Simulation summary

rev-vdW-DF2 predicts that Ru(101̄5) bearing an acac adlayer (1.35 nm² cell, acac: acetylacetonate) (remark: not checked against measurements; lies above a mixture of thinner and denser layers in rev-vdW-DF2) has a mean formation energy per adsorbate at 3.7 per nm², referenced to CH₄(g), H₂O(g) and H₂(g) of 3.96 eV.

HSE06 at r²SCAN's lattice predicts that the v_Si–O_N pair in β-Si₃N₄ (space group P6₃/m) (Cs-symmetric defect, net charge -3) (remark: further local modes may be missing) has a mean separation of the defect's oxygen atom from 2 neighbouring silicon atoms of 1.623 Å.

ωB97M-V//ωB97X-D3(BJ) predicts that removal of one neutral hydrogen atom from gaseous SiH₃(NSi₂H₆)⁻ to leave SiH₂(NSi₂H₆)⁻ (remark: not checked against measurements; the ion is at best metastable) has a reaction energy for dissociation at 0 K of 1.36 eV.

r²SCAN ΔSCF on r²SCAN+rVV10 geometries gives a C atom (bonded to 3 H and C; one of 2 alike) of intact adsorbed iPrOH on clean (111) surface of copper (1.14 nm⁻² coverage) (remark: not checked against measurements; the hole is probably overscreened in this small cell) a core-level C 1s binding-energy shift (relative to C bonded to 3 H and C in gaseous iPrOH, after adding the adsorbate-free surface's work function) of -0.83 eV and a final-state (screening) part of the C 1s shift (relative to C bonded to 3 H and C in gaseous iPrOH, after adding the adsorbate-free surface's work function) of -1.96 eV.

PBE0-D3(BJ)/SMD//B3LYP-D4 with no outer waters gives the reaction [CrO₂(O₂)(H₂O)] + H₂O₂ ⇌ [CrO(O₂)₂(H₂O)] + H₂O in aqueous solution (ligand, in any protonation state: peroxide) (remark: not checked against measurements, and ωB97M-V/SMD's mean absolute error on binding constants is 8.1 log units) a log K at 25 °C of 5.7.

HSE06 predicts that Li on Zn's site next to a vacancy of In in InGaZnO4 (space group P2/m) (with its cations ordered, on the In site with 6 O neighbours at a mean 2.19 Å, net spin 2 μB at charge 0 and 1 μB at charge -1) (remark: the same atoms are lower as another defect) has a ΔQ (0/-1) of 3.00 amu^½ Å and a largest single-atom relaxation between charge states 0 and -1 of 0.20 Å.

r²SCAN+rVV10 gives GaEt3 adsorbed on hydroxylated monoclinic HfO2(-111), with 2.3 terminal OH and 2.3 bridging OH per nm² (coverage 0.76 per nm², intact) a surface distortion energy of 0.26 eV, an adsorbate preparation energy of 0.32 eV, an interaction energy of the deformed adsorbate and surface of -2.19 eV and an E_ads,nl (nonlocal dispersion part of the adsorption energy) of -0.62 eV.

r²SCAN predicts that Ge (space group Fd3̄m) (stretched equally in all directions within (100), thickness unconstrained) has a ΔV/V0 at 20% biaxial strain of 8.8 %.

r²SCAN+rVV10 with HSE06 band edges gives the point defect Pt_Ge in alpha-GeTe (under the most favourable growth conditions for the dopant, Δμ_Pt = -1.45 eV and Δμ_Ge = -0.08 eV relative to the elemental phases) (remark: not checked against measurements) a defect formation energy at the valence band maximum (q = 0) of 2.18 eV, a defect formation energy at the valence band maximum (q = -2) of 2.31 eV and a defect formation energy at the valence band maximum (q = -4) of 3.80 eV.

r²SCAN+rVV10//rev-vdW-DF2 gives the reaction MoO2Br2* → MoO2Br* + Br* on Mo(110) precovered with 10.7 Si per nm² (1.12 nm² cell) (remark: the same calculation in rev-vdW-DF2 missed its lab check on clean surfaces' barriers; an adsorbed state may be short-lived; no saddle, as the path falls straight to the products; the top lies below the separated reactants or products) a barrier along the proposed path, relative to the adsorbed reactant of -0.03 eV.

r²SCAN predicts that a Ga atom (bonded to 4 O; 3.85 Å from the defect) at an O vacancy (charge +2; the missing O was bonded to 1 Ga and 2 Zn; nearest metals Zn at 2.3 Å, Zn at 2.6 Å, Zn at 2.7 Å, Zn at 2.7 Å and Ga at 3.1 Å) in amorphous Ga-Zn-O with Ga:Zn = 1:5 (remark: not checked against measurements; a learned potential made the glass; includes a lasting rearrangement of the glass; without the cell's charged background, about 0.2 eV higher per unit of positive charge; with the core hole its sign may differ) has an initial-state Ga 1s core-level binding energy shift relative to the Ga average in the defect-free film of -0.46 eV and an initial-state gallium 1s core-electron binding energy minus that of the same atom without the defect of -0.03 eV.

scalar-relativistic r²SCAN predicts that a pair of neutral Ne and Ba atoms in vacuum (lowest-lying electronic state obtained) (remark: the basis may hold a barely bound electron too tightly) has an energy of the highest occupied orbital at an internuclear distance of 0.35 Å of -0.49 eV.

RPBE gives adsorbed Rh cluster of size n = 3 on W(110) (lowest-energy geometry found, no chemical reaction with the support) (remark: the same calculation in r2SCAN+rVV10 missed its lab check) an Eb/n relative to isolated adatoms (positive = attractive) of 0.04 eV, a binding energy of one atom to the rest of the adsorbed cluster, relative to an isolated adatom (positive if bound) of 0.15 eV, a per-atom energy with the bulk metal as zero of -0.81 eV and a mean adsorption energy per atom relative to free atoms (positive = exothermic) of 5.80 eV.

PBEsol gives the band of the O-H stretch of weakly hydrogen-bonded OH bonded to Si (one mode per cell) at the reacting site after the step O-H* + SiH3(NiPr2) → O-SiH3* + HNiPr2 on low-cristobalite SiO₂(101) (single-silanol coverage: 4.9 nm⁻²) (A_cell = 1.6 nm²) (remark: not checked against measurements; the product may have lower forms; rough, from few k-points) an infrared band strength per cell, summed over the two in-plane axes of 440 km/mol.

r²SCAN+rVV10 predicts that one CH4 molecule in porous organosilicate glass (SiCOH) with a CH3:Si ratio of 2:3 (Si₂₇C₁₈O₄₅H₅₄ model) (guest at the saddle point, in the migration bottleneck of one glass model, centred 2.39 Å from the nearest atom before gas insertion, tightest contact H to O 2.29 Å) (remark: the glass is a bond-switching model; a lower path may be missing; the top is approximate, as no saddle converged) has a 7th highest harmonic vibrational wavenumber of the guest in the rigid glass of 1330 1/cm, a 8th highest harmonic vibrational wavenumber of the guest in the rigid glass of 1320 1/cm, a 9th highest harmonic vibrational wavenumber of the guest in the rigid glass of 1310 1/cm, a 10th highest harmonic vibrational wavenumber of the guest in the rigid glass of 190 1/cm, a 11th highest harmonic vibrational wavenumber of the guest in the rigid glass of 180 1/cm and a 12th highest harmonic vibrational wavenumber of the guest in the rigid glass of 110 1/cm.

r²SCAN gives the Cuᵢ–C_O pair in α-Al₂O₃ (space group R3̄c) (charge -1, C1 symmetry, local vibrational mode: the 2nd highest of 2) (remark: its lab check passed, but had no case like this) a harmonic isotope shift ν(¹³C) − ν(¹²C) for substitution of the defect C atom of -27.4 1/cm.

ωB97X-D3(BJ) predicts that gaseous OsI (name: osmium monoiodide) has a stockholder (Hirshfeld) charge on Os of 0.14 e, a stockholder (Hirshfeld) charge on I of -0.14 e, a Hirshfeld ρs(Os) of 2.90 and a Hirshfeld ρs(I) of 0.10.

CCSD(T) with measured sublimation enthalpies and rev-vdW-DF2's formation energy of the solid gives the reaction Ru(dmbd)(CO)3(g) + 6 AlH3(N(CH3)3)(g) → RuAl6(s) + dmbd(g) + 6 N(CH3)3(g) + 3 CO(g) + 9 H2(g) (dmbd: 2,3-dimethylbutadiene) a ΔH_298K for the reaction of 0.34 eV.

PBEsol ΔSCF on HSE06 geometries gives an In atom (bonded to 3 As at 2.57 to 2.58 Å; 3.1 Å from the defect's centre; 3.7 Å into the In0.5Ga0.5As from the interface) at an As vacancy (charge +1; 1.9 Å into the In0.5Ga0.5As from the interface) in a stack of Al₂O₃ on the cation-terminated (001) face of In₀.₅Ga₀.₅As (remark: atoms' shifts narrowly missed their lab check; one small model of the interface; the alloy is an ordered stand-in) a final-state relaxation contribution to the In 3d BE shift vs. the same atom with no defect of -0.05 eV.

HSE06 gives the Hᵢ–N_As pair in GaAs (gallium arsenide) (minimum-energy configuration at every charge state) a change in defect formation energy at -1.5% volumetric strain under hydrostatic deformation, charge state +1, Fermi level at the VBM of -63 meV, a change in defect formation energy at +1.5% volumetric strain under hydrostatic deformation, charge state +1, Fermi level at the VBM of 58 meV, a ΔEf at -2% biaxial strain in the (001) plane, lowest-energy defect orientation, q = +1, EF = E_VBM of -36 meV, a ΔEf at +2% biaxial strain in the (001) plane, lowest-energy defect orientation, q = +1, EF = E_VBM of 209 meV, a ΔE_form (-1% strain, uniaxial stress ∥ [110], q = +1, EF at VBM, most stable orientation) of -4 meV and a ΔE_form (+1% strain, uniaxial stress ∥ [110], q = +1, EF at VBM, most stable orientation) of 13 meV.

r²SCAN+rVV10 gives a 5-layer stack of GaS in AbbA CaaC AbbA CaaC AbbA stacking (sites lettered from the bottom, anions in capitals) (remark: not checked against measurements) an average electrostatic potential at the atoms of layer 5 relative to those of layer 4 (layers numbered from the bottom) of -16.9 mV and an electron transfer into layer 5 from the underlying layer 4 of 0.54 ×10¹² cm⁻².

rev-vdW-DF2 predicts that Cu(iPr-amd) adsorbed on Al-terminated θ-CuAl2(001) precovered with 21.9 Cu per nm² (1.83 nm² cell, iPr-amd: N,N'-diisopropylacetamidinate) (remark: the surface itself rearranges; the layer rearranges into a lower form than its reference; the layer is metastable) has a q_ads (Bader) of -0.25 e, a Δφ on adsorption of -0.71 eV and a highest adsorbate normal-mode frequency (harmonic approximation) of 3087 1/cm.

r²SCAN+rVV10 gives a freestanding (112)-oriented tetragonal Hf₀.₅Zr₀.₅O₂ (P42/nmc) thin film with a thickness of 8 cation layers (alternating Hf/Zr planes, coverage of 3 O_ads (peroxo) per 37 Å² per side, indexed to a 3.6 × 3.6 × 5.2 Å cell) (remark: not checked against measurements; it may have no barrier to the lower form; only metastable) a surface energy σ (mean of both faces, relative to the crystal and free O2 at 0 K) of 2.3 J/m², a total energy referenced to the bulk monoclinic (P21/c) crystal and isolated O₂ molecules at T = 0 K of 747.3 meV per cation, an E − E_min (E_min: lowest energy found for this film) of 4 meV per cation and a vacuum-level difference ΔE_vac between the two sides (absolute value) of 0.25 eV.

ωB97M-V//PBE0-D3(BJ) gives the gas-phase reaction MoCl5(PH3) → MoCl5 + PH3 (remark: this method missed its lab check) a bond-breaking enthalpy at 298 K of 59.6 kJ/mol, a ΔG (298 K, 1 bar) of 21 kJ/mol, a ΔG (500 K, 1 bar) of -7 kJ/mol and a ΔG (700 K, 1 bar) of -34 kJ/mol.